Q: What does B2GP-PLYP-D3(BJ)//ωB97X-D3(BJ) give for the gas-phase dissociative ionization e⁻ + H2SO4 → HOSO3⁺ + H + 2 e⁻ (parent molecule: sulfuric acid) (remark: not checked against measurements)?
A: The thermodynamic threshold energy at 0 K is 16.42 eV.

Q: What does optB88-vdW//r2SCAN+rVV10 give for the reaction [C5H15N2Si]* + Ru(tmm)(CO)3 → [C5H15N2Si]Ru(tmm)(CO)2* + CO (Ru(tmm)(CO)3 = tricarbonyl(trimethylenemethane)ruthenium) at a full inhibitor layer of tris(dimethylamino)(methyl)silane (bound by SiMe(NMe2)3 + H* → SiC5H15N2* + C2H7N; 0.7 per nm²) on methyl-functionalized amorphous SiO2 (model of SiOCH) with 2.8 Si-CH3/nm² and 1.4 OH/nm² (1.45 nm² cell) (remark: not checked against measurements; one patch of a glass that a learned potential made; the slab may have a lower form)?
A: The energy of the adsorbed products relative to the separated reactants is 0.36 eV and the reaction energy from the separated reactants to the separated products is 0.68 eV.

Task: estimate the HSE06 on r2SCAN+rVV10 geometries result for ZrO2 in the antipolar Pbca structure, dual-substituted on the cation sublattice with 6.25% Al and 6.25% Ta (stress-free, one quasi-random Zr28Al2Ta2O64 cell) (remark: not checked against measurements).
Answer: energy difference from the polar Pca2_1 phase, E − E(Pca2_1) 17.8 meV per formula unit

Q: What does PBEsol (partly with r2SCAN force constants) + T-matrix and Boltzmann transport give for O_i in zinc blende indium phosphide (F-43m, no. 216) (neutral, 1e20 defects/cm³) (remark: the same calculation in r2SCAN missed its lab check; rough, as an atom is too loosely held to be harmonic)?
A: The lattice thermal conductivity at 300 K with defect scattering from force-constant changes only (defect mass neglected) is 21.0 W/(m·K).

Task: estimate the ωB97M-V//ωB97X-D3(BJ) result for the gas-phase dissociation SiH(OMe)⁺ → Si(OMe) + H⁺ (remark: not checked against measurements).
Answer: 0 K dissociation energy 8.24 eV

Q: What does ωB97M-V//ωB97X-D3(BJ) give for the gas-phase dissociation Sc(MeCp)⁺ → Sc + MeCp⁺ (remark: not checked against measurements; a ground state's spin is unsure)?
A: The 0 K dissociation energy is 6.05 eV.

Q: What does rev-vdW-DF2 give for C adatom on Ru(0001) precovered with 3.9 CN per nm² (1.02 nm² cell) (remark: this method missed its lab check on clean surfaces)?
A: The formation energy relative to CH4(g) and H2(g) is 1.59 eV and the ΔE_ads relative to the clean surface (positive = weaker adsorption) is 0.49 eV.

Task: estimate the r2SCAN+rVV10 result for an N atom (bonded to 2 C and Si, and to Cu of the surface) of intact adsorbed SiMe3(NMe2) on uncovered (111) face of copper (coverage 1.14 per nm²).
Answer: internuclear distance of the nitrogen-carbon bond 1.48 angstrom, internuclear distance of the nitrogen-silicon bond 1.80 angstrom, adsorbate–substrate bond distance d(N–Cu) 2.32 angstrom and height above the topmost non-hydrogen atom of the adsorbate-free surface 2.6 angstrom

Task: estimate the r2SCAN+rVV10 result for gallium-doped Hf0.5Zr0.5O2 in the polar Pca2_1 phase, Ga on 12.5% of cation sites with compensating V_O on 3.12% of O sites ((001) film at 0% biaxial strain, one quasi-random Hf14Zr14Ga4O62 cell, single domain, axis 1 the long one and 3 along the polarization as counted from fluorite) (remark: not checked against measurements).
Answer: effective piezoelectric coefficient d33,f of a clamped film along the film normal -3.39 pm/V

Q: What does hybrid DFT (HSE06) give for a •Si≡C3 center with H added close to the SiO2/4H-SiC{0001} interface of model 2 (0.8 Å into the 4H-SiC from interface 1, the Si face, (0001), of 4H-SiC against SiO2) (remark: one site in one model)?
A: The net spin moment, q = 0 is 0.00 μ_B.

Task: estimate the binary-encounter-Bethe (BEB) theory on Hartree-Fock orbitals with an ωB97M-V threshold result for gaseous AlH2(NMe2) (name: (dimethylamido)dihydridoaluminium) (remark: not checked against measurements).
Answer: peak total electron-impact ionisation cross-section 11.6 Å² and incident electron energy at maximum ionization cross section 70 eV

Q: What does ωB97M-V//ωB97X-D3(BJ) give for the gas-phase dissociation RuH⁻ → Ru + H⁻ (remark: not checked against measurements; spin-contaminated; an atom's spin-orbit lowering may be too small)?
A: The 0 K dissociation energy is 2.64 eV.

Task: estimate the RPBE//r2SCAN+rVV10 result for the etch step HCl(g) → Cl (on 3 Mo) + H (on 3 Mo) (HCl breaking its H-Cl bond) on bare Mo(110) (1.12 nm² cell) (remark: not checked against measurements).
Answer: adsorption energy before reaction (negative if bound) 0.06 eV and ΔE_rxn (separated reactants → product) -1.75 eV

Task: estimate the r2SCAN+rVV10 result for the reaction Sc(acac)* + Hacac(g) → Sc(acac)2* + H* (on O) at a top Sc atom (originally bonded to 5 O) on bare bixbyite-type Sc2O3(111) (1.67 nm² cell) (remark: not checked against measurements; a state may be metastable).
Answer: ligand uptake energy (negative = exothermic) -1.77 eV

Q: What does r2SCAN+rVV10 give for one H2O molecule on free-standing graphene with a divacancy (dissociated and chemisorbed) (remark: bonds of the sheet break open; one such state, which may not be the lowest)?
A: The centre-of-mass distance to the sheet's mid-plane is 0.00 angstrom, the radial distance of the mass center from the surface normal through the defect center is 0.62 angstrom, the Bader charge of the molecule's atoms together is -1.08 e, the smallest separation between oxygen in the molecule and carbon in the sheet is 1.38 angstrom, the smallest separation between hydrogen in the molecule and carbon in the sheet is 1.07 angstrom and the longest O-H distance between the molecule's formerly bonded atoms is 2.050 Å.

Task: estimate the ωB97X-D3(BJ) result for the transition state of the gas-phase silylation Mo((CH3)3CN)2(N(CH3)2)2 + SiH4 → Mo((CH3)3CN)2(N(CH3)2)(SiH3) + HN(CH3)2 (singlet path).
Answer: magnitude of ν_imag 102 1/cm and sum of Hirshfeld charges on the atoms of the first reactant 0.44 e

Q: What does HSE06 (partly with r2SCAN force constants) + T-matrix and Boltzmann transport give for I_C in 4H-silicon carbide (P6_3mc, no. 186) (4H polytype, hexagonal (h) C site, charge +3, no free-carrier scattering, 1e20 defects/cm³) (remark: the same calculation in r2SCAN missed its lab check on dopants that give free carriers; the defect's scattering is probably a little low; from a small supercell, whose images affect the defect strongly)?
A: The lattice thermal conductivity perpendicular to the c axis at 300 K is 147 W/(m·K) and the κ_ph(300 K) along c is 132 W/(m·K).

Task: estimate the r2SCAN + spin-orbit coupling + Boltzmann transport with a constant mean free path result for tetragonal TiGeSb (P4/nmm, no. 129) (r2SCAN structure) (remark: not checked against measurements).
Answer: Δρ_⊥/ρ_0 (orbital, averaged over three axes, Bλ = 100 T·nm) 1.3 %, Δρ_⊥/ρ_0 (orbital, averaged over three axes, Bλ = 1000 T·nm) 41 %, orbital Δρ/ρ (B ∥ I, three-axis average, Bℓ = 100 T nm) 0.46 % and orbital Δρ/ρ (B ∥ I, three-axis average, Bℓ = 1000 T nm) 14 %

Q: What does r2SCAN+rVV10 give for wurtzite-type ZnO with lithium substituted on 16.7% and boron on 16.7% of the cation sites (stress-free, one quasi-random Zn32Li8B8O48 cell, single domain)?
A: The clamped-ion piezoelectric coefficient e33 is -0.51 C/m2, the internal-strain part of the piezoelectric stress constant e33 is 1.86 C/m2 and the clamped-ion elastic modulus C33 is 342 GPa.

Task: estimate the r2SCAN on r2SCAN+rVV10 geometries result for an O atom (in OH; bonded to H, and to Si and Ti of the surface; donating an H bond to O) of reacted H2O2 (split into OH (on Ti) and OH (on Si and Ti)) on clean (001) face of TiSi2 in the C54 structure (coverage 0.64 per nm²) (remark: the thin slab distorts; the surface is metastable, as it has a lower form; other products may be lower).
Answer: net Bader charge of the oxygen atom in the ground state -1.49 e, Bader charge on O in the core-hole state, including the charge of the hole -0.94 e and Bader electrons gained by the adsorbate upon core-hole creation (overestimates the charge transfer) 0.35

Q: What does PBEsol on r2SCAN geometries give for vacancy-mediated nickel diffusion in cubic titanium nitride (TiN) (Fm-3m, no. 225) (on N's site, paired with a vacancy of N) (remark: not checked against measurements; activation energies built on it missed their lab check)?
A: The activation energy for migration in three dimensions is 2.72 eV and the highest transition-state energy among the impurity hops, referenced to the ground-state impurity–vacancy complex is 1.45 eV.

Task: estimate the hybrid DFT (HSE06) result for an O atom (bonded to 3 Al at 1.72 to 1.86 Å; 5.9 Å into the amorphous Al2O3 from the interface) in a stack of Al2O3 on the As-terminated (001) face of GaAs (remark: one small model of the interface).
Answer: oxygen partial atomic charge (IAO scheme, ground state) -0.90 e

Q: What does TASK on r2SCAN geometries give for InGaZnO4 (R3m) containing 1.4×10²¹ cm⁻³ of Hf_Zn defects (11.1% of Zn sites) (crystal with Ga and Zn in separate layers, periodic array of neutral dopants, at the undoped r2SCAN lattice, no spin-orbit coupling) (remark: the same calculation in HSE06 missed its lab check)?
A: The optical band gap widening of the undoped host with the same number of electrons in the rigid-band model is 1.798 eV, the rigid-band electron optical effective mass of the undoped host at equal carrier density is 0.639 m0 and the unscreened plasma energy E_p for an equal density of conduction electrons in the frozen band structure of the undoped crystal is 2.43 eV.

Task: estimate the transition-state theory on rev-vdW-DF2//r2SCAN+rVV10 result for the reaction [C4H12NSi]H* + Hf(NMe2)4 → [C4H12NSi]Hf(NMe2)3* + HNMe2 (Hf(NMe2)4 = tetrakis(dimethylamido)hafnium) at a full inhibitor layer of bis(dimethylamino)dimethylsilane (bound by SiMe2(NMe2)2 + 2 H* → SiC4H13N* + C2H7N; 2.0 per nm²) on amorphous WO3 slab with a surface OH density of 4.1 per nm², modeling the native oxide on tungsten (1.46 nm² cell, gas at 10 Pa) (remark: not checked against measurements; a structure isn't fully relaxed; from a constrained structure, not a true saddle; one patch of a glass that a learned potential made; the reference layer relaxed to a lower form; with estimated vibrations).
Answer: activation energy of the reaction from the adsorbed state, from the local Arrhenius slope at 250 °C 1.54 eV and log10 of the first-order rate constant for reaction of the adsorbed species, in s⁻¹, at 250 °C -5.3

Task: estimate the transition-state theory on ωB97M-V//r2SCAN+rVV10 with a CCSD(T) cluster correction result for the etch step (*Si)Ge(OH)3 + H2O(g) → *SiH + Ge(OH)4(g) (H2O breaking the last Ge-Si back bond) on Si(111) with a full layer of H, one on each top Si atom (1.15 nm² cell) (remark: r2SCAN+rVV10 missed its lab check on barriers).
Answer: log10(rate/s⁻¹) per free site, from the gas at 1 Torr and 25 °C -27.7, log10(rate/s⁻¹) per free site, from the gas at 1 Torr and 250 °C -15.2, log10(rate/s⁻¹) per free site, from the gas at 1 Torr and 600 °C -8.4, log10 of the first-order rate constant in s⁻¹ for reaction of the adsorbed reactant at 25 °C -23.8, log10 of the first-order rate constant in s⁻¹ for reaction of the adsorbed reactant at 250 °C -8.6 and log10 of the first-order rate constant in s⁻¹ for reaction of the adsorbed reactant at 600 °C -0.5

Q: What does r2SCAN+rVV10//rev-vdW-DF2 give for Rh(acac)(cod) adsorbed on Rh(211) (acac: acetylacetonate, cod: 1,5-cyclooctadiene) (remark: the same calculation in rev-vdW-DF2 missed its lab check; the slab's lower magnetic state isn't used)?
A: The ΔE_ads (negative for stable adsorption) is -3.62 eV and the formation energy referenced to solid Rh and gas-phase CH4, H2O and H2 is 11.54 eV.

Q: What does ωB97X-D3(BJ) give for the gas-phase reaction MoOCl4 + HOSiH2OSiH2OH → Mo(OSiH2OSiH2OH)(OH)Cl4 (second reactant: a molecular model of a pair of neighbouring silanols; surface modeled: silica)?
A: The Mo Hirshfeld charge (product) is 0.85 e.

Task: estimate the B2GP-PLYP-D3(BJ)//ωB97X-D3(BJ) result for the SnHCl2 + Cl⁺ + 2e⁻ channel in the electron ionization of gas-phase SnHCl3 (remark: not checked against measurements).
Answer: thermodynamic threshold energy at 0 K 16.57 eV

Task: estimate the HSE06 on r2SCAN geometries result for a Ga atom (neighbours O at 1.93, 1.97 and 1.98 Å; nearest metal Ga at 2.84 Å; 1.6 Å from the defect) with the most spin in its sphere at an O vacancy (charge +1; the missing O was bonded to 3 Ga; nearest metals Ga at 1.6 Å, Ga at 2.8 Å, Ga at 2.9 Å, Ga at 3.2 Å and Ga at 3.3 Å) in amorphous Ga2O3 (remark: a learned potential made the glass; this form is never the stable one in HSE06).
Answer: local s spin magnetization inside the PAW sphere 0.273 electrons, p-orbital spin population in the atom's PAW sphere 0.108 electrons and d spin density integrated over the atom's PAW sphere 0.003 electrons

Q: What does DFT (r2SCAN) give for an O atom (neighbours In at 2.13 Å (which has 5 O), Zn at 2.15 Å (4 O), In at 2.17 Å (5 O), In at 2.18 Å (5 O); 2.94 Å from the defect) at an O vacancy holding one H (charge -1; as H on metal; the missing O was bonded to 3 In and 1 Ga; nearest metals Ga at 2.0 Å, In at 2.3 Å, In at 2.3 Å, In at 2.8 Å and Zn at 3.5 Å) in amorphous In-Ga-Zn-O (In:Ga:Zn = 3:2:1) (remark: not checked against measurements; a learned potential made the glass; it may ionize in a larger cell; metals trap two of the electrons, and in HSE06 such forms are almost never as stable as charge +1; includes a lasting rearrangement of the glass; without the cell's charged background, about 0.2 eV higher per unit of positive charge; with the core hole its sign may differ)?
A: The initial-state O 1s binding energy relative to the average for oxygen in the defect-free film is 0.37 eV and the initial-state ΔBE(O 1s) vs. the same atom without the defect is 0.51 eV.

Q: What does harmonic transition-state theory on rev-vdW-DF2 give for dissociation of adsorbed SiCl3F into SiCl3* and F* on Si-terminated t-WSi2(112) (tetragonal) (remark: this method missed its lab check on barriers; a lower path, on which other bonds change too, may exist; only an estimate, as no saddle converged)?
A: The log10(k_1/s⁻¹), forward step, T = 200 °C is 5.1, the log10(k_1/s⁻¹), forward step, T = 300 °C is 6.4, the log10(k_1/s⁻¹), forward step, T = 400 °C is 7.2, the common logarithm of the rate constant of the back reaction in s⁻¹ per site, at 300 °C and unit coverages is -4.7 and the log10 γ at 300 °C, γ = reaction probability per gas-surface collision is -6.6.

Task: estimate the ωB97M-V//PBE0-D3(BJ) result for the gas-phase reaction ZrCl3(OEt) → ZrCl3(OH) + C2H4 (remark: not checked against measurements).
Answer: enthalpy of activation at 298 K (one step) 251.9 kJ mol⁻¹, single-step barrier height in Gibbs free energy at 298 K and 1 bar 251 kJ mol⁻¹, single-step barrier height in Gibbs free energy at 500 K and 1 bar 249 kJ mol⁻¹ and single-step barrier height in Gibbs free energy at 700 K and 1 bar 248 kJ mol⁻¹